DFT results

According to rev-vdW-DF2, MnTe2 (space group Cmce) (-1.6% biaxial strain in the (001) plane) has an a-axis length of 3.721 Å, a b of 6.342 Å, a c of 12.88 Å, a mass per unit volume of 6.779 g/cm³, an average nearest-neighbour interatomic distance of 2.643 Å and a shortest bond length from Mn to its first coordination sphere of 2.643 Å. Measurements on unstrained MnTe2 (Pa-3) find a density of 6.15 g/cm³ (from lattice constant).